Calculated properties

DFT (r2SCAN) run on Co-Ni-Pd compound Co₂Ni₄Pd₃ (No. 12) finished: volume = 12.2 Å³/atom
r²SCAN+rVV10 shifted to the HSE06 gap run on barium copper neptunium selenide BaCuNpSe₃ (No. 11) finished: refractive index at 589 nm (at 4° from a) = 2.65, refractive index at 589 nm (nearly perpendicular to the ab plane) = 2.74, refractive index at 589 nm (along b) = 3.10
DFT (r2SCAN) run on La-Ir-Pt-In compound LaIrPtIn₅ (No. 44) finished: field gradient Vzz (La) = 19.0 ×10²¹ V/m², field gradient's asymmetry (La) = 0.34, quadrupole coupling size (La) = 94.5 MHz, highest NQR line (La) = 20.0 MHz
DFT (r2SCAN) run on Mg-Ag-In compound Mg₃AgIn₂ (No. 123) finished: resistivity times mean free path along worst axis = 10.1 ×10⁻¹⁶ Ω m²
r²SCAN+rVV10 run on GeMnSe₃ (No. 148) finished: shear modulus = 14.4 GPa, Young's modulus = 38.2 GPa, Poisson ratio = 0.33, density = 5.32 g/cm³, hydrostatic bulk modulus = 30.8 GPa, universal anisotropy index = 4.9
DFT (r2SCAN) run on Ta-Ni-Rh compound TaNi₈Rh₆ (No. 2) finished: site moments (Ta) = -0.17 μB
DFT (r2SCAN) run on Ba2InGa3 (Cm) finished: interband ε2 (0.5 eV) = 28, interband ε2 (0.75 eV) = 22, interband ε2 (1 eV) = 19, interband ε2 (1.25 eV) = 28, interband ε2 (1.5 eV) = 32, interband ε2 (2 eV) = 31
DFT (r2SCAN) run on Sr-Au-Zn-In compound SrAu₂Zn₂In (No. 164) finished: nearest neighbours (Au–Zn) = 2.59 Å, nearest neighbours (Zn–In) = 2.99 Å, nearest neighbours (Sr–Au) = 3.41 Å
DFT (r2SCAN) run on LaZrIr2Zn (I-4m2) finished: interband ε2 (3 eV) = 17, interband ε2 (5 eV) = 8.8
r²SCAN+rVV10 run on C₁₂H₈CoN₈ (No. 2) finished: electrons per atom (filled shells, Co 3d) = 7.3, band centre from the valence band top (filled shells, Co 3d) = -1.99 eV, electrons per atom (filled shells, C 2p) = 2.6, band centre from the valence band top (filled shells, C 2p) = -5.88 eV, electrons per atom (filled shells, N 2p) = 3.3, band centre from the valence band top (filled shells, N 2p) = -5.37 eV
DFT (r2SCAN) run on Sc-Mn-Al compound ScMn₄Al₈ (No. 139) (remark: metallic, and in good metals electrons carry most of the heat) finished: bulk over shear modulus = 1.17, longitudinal sound speed = 7.18 km/s, transverse sound speed = 4.54 km/s, mean sound speed = 5.00 km/s, Debye temperature = 603 K, minimum lattice thermal conductivity = 1.5 W/(m K)
r²SCAN+U run on Fe2HfF8 (I-42m) finished: sizes of spin moments (with spin-orbit coupling, Fe) = 3.46 μB
DFT (r2SCAN) run on Ni-Pd compound NiPd₅ (No. 155) finished: electrons per atom (filled shells, Ni 3d) = 8.6, band centre from the Fermi level (filled shells, Ni 3d) = -2.14 eV, electrons per atom (filled shells, Pd 4d) = 9.3, band centre from the Fermi level (filled shells, Pd 4d) = -2.67 eV
DFT (r2SCAN) run on calcium hafnium oxide CaHf₁₅O₃₁ (No. 1) finished: field gradient Vzz (Ca) = 5.46 ×10²¹ V/m², field gradient's asymmetry (Ca) = 0.34, quadrupole coupling size (Ca) = 5.39 MHz, highest NQR line (Ca) = 1.14 MHz
r²SCAN+U run on FeGe(BO3)2 (P-1) finished: mean Bader charge (Fe) = 1.55 e, mean Bader charge (Ge) = 2.61 e, mean Bader charge (B) = 2.43 e, mean Bader charge (O) = -1.50 e
DFT (r2SCAN) run on potassium lithium beryllium fluoride KLiBe₂F₆ (No. 15) finished: nearest neighbours (Be–F) = 1.51 Å, nearest neighbours (Li–F) = 1.99 Å, nearest neighbours (K–F) = 2.59 Å
r²SCAN+rVV10 shifted to the HSE06 gap run on C₁₀H₆Te₂ (No. 2) finished: refractive index at 589 nm (at 11° from b) = 1.96, refractive index at 589 nm (at 5° from a) = 2.26, refractive index at 589 nm (nearly perpendicular to the ab plane) = 2.94
r²SCAN+U run on zinc cobalt iron oxide Zn₃CoFe₈O₁₆ (No. 115) finished: energy of formation = -1.68 eV/atom
r²SCAN+rVV10 shifted to the HSE06 gap run on AsTe₃Y₃ (No. 176) finished: calculated onset above band gap = 0.36 eV, onset of direct absorption at 10 per μm = 1.98 eV, direct absorption at 589 nm = 14 per μm, efficiency of an ideal solar cell 0.5 μm thick by direct absorption = 14.2 %
DFT (r2SCAN) run on Pd-Ag-Ga compound Pd₆Ag₃Ga (No. 11) finished: states at the Fermi level = 0.44 per eV per atom
r²SCAN+rVV10 run on InTeSe3 (P21/m) finished: mean Bader basin volume (In) = 16.9 Å³, mean Bader basin volume (Te) = 27.8 Å³, mean Bader basin volume (Se) = 31.5 Å³
DFT (r2SCAN) run on Y-Mg-Ag-Sn compound YMg₂Ag₂Sn₂ (No. 166) finished: permittivity at 633 nm (ε1) = 8.7, permittivity at 633 nm (ε2) = 23
DFT (r2SCAN) run on Zn-Ga-Al compound Zn₁₁Ga₁₇Al (No. 8) finished: energy of formation = 0.10 eV/atom
DFT (r2SCAN) run on palladium aluminum fluoride PdAlF₆ (No. 2) finished: nearest neighbours (Al–F) = 1.76 Å, nearest neighbours (Pd–F) = 1.96 Å
DFT (r2SCAN) run on Hf4MoS (C2/m) finished: states at the Fermi level = 0.52 per eV per atom
r²SCAN shifted to the HSE06 gap run on KCuRuF6 (C2) finished: refractive index at 589 nm (along c) = 1.51, refractive index at 589 nm (along b) = 2.11, refractive index at 589 nm (along a) = 3.77
DFT (r2SCAN) run on Mn3Rh4Ge (I4/mmm) finished: site moments (Rh) = 0.48 μB, site moments (Ge) = -0.04 μB
DFT (r2SCAN) run on Pt5GeSb (P4/mmm) finished: interband ε2 (0.5 eV) = 40, interband ε2 (0.75 eV) = 26, interband ε2 (1 eV) = 22, interband ε2 (1.25 eV) = 29, interband ε2 (1.5 eV) = 35, interband ε2 (2 eV) = 35
DFT (r2SCAN) run on Y-Ag-Sn compound YAg₂Sn₂ (No. 129) finished: states at the Fermi level = 0.30 per eV per atom
DFT (r2SCAN) run on Rh-Zn compound RhZn₃ (No. 221) finished: mean Bader basin volume (Rh) = 17.3 Å³, mean Bader basin volume (Zn) = 12.1 Å³
DFT (r2SCAN) run on Co-Ni-Pd compound CoNiPd (No. 107) finished: states at the Fermi level per eV per atom of its element (Co 3d) = 0.90, states at the Fermi level per eV per atom of its element (Ni 3d) = 0.65, states at the Fermi level per eV per atom of its element (Pd 4d) = 0.39
DFT (r2SCAN) run on Pd5Pt2Au (C2/m) finished: energy of formation = 0.03 eV/atom